Simulation summary

The reaction Ru(tmm)(CO)3 → Ru(tmm)(CO)2* + CO (Ru(tmm)(CO)3 = tricarbonyl(trimethylenemethane)ruthenium) at a full inhibitor layer of pyridine (bound by pyridine + H* → C5H6N*; 1.4 per nm²), less one molecule per cell, on a-TiO₂ slab with 4.1 surface OH per nm² (1.46 nm² slab cell, gas phase at 10 Pa) was studied in transition-state theory on ωB97M-V//r²SCAN+rVV10 (remark: not checked against measurements; an unconfirmed saddle; one patch of a glass that a learned potential made; with estimated vibrations), where its common logarithm of the net per-site reaction rate in s⁻¹ at 150 °C, competition from other reactions ignored equals -12.9, its common logarithm of the net per-site reaction rate in s⁻¹ at 250 °C, competition from other reactions ignored equals -10.6 and its common logarithm of the net per-site reaction rate in s⁻¹ at 350 °C, competition from other reactions ignored equals -9.0.
The reaction [C4H10N]* + MoO2Cl2 → Cl* + [C4H10N]MoO2Cl at a full inhibitor layer of butylamine (bound by BuNH2 + OH* → C4H10N* + H2O; 3.6 per nm²) on a-Al₂O₃ slab with 7.2 surface OH per nm² (1.11 nm² slab cell, gas phase at 10 Pa) was studied in transition-state theory on HSE06-D3(BJ)//r²SCAN+rVV10 (remark: not checked against measurements; from a constrained structure, not a true saddle; one patch of a glass that a learned potential made; the separated products may be too high; the slab has a lower form; with estimated vibrations), where its common logarithm of the net per-site reaction rate in s⁻¹ at 250 °C, competition from other reactions ignored equals -5.0, its common logarithm of the net per-site reaction rate in s⁻¹ at 400 °C, competition from other reactions ignored equals -4.1 and its common logarithm of the net per-site reaction rate in s⁻¹ at 550 °C, competition from other reactions ignored equals -3.4.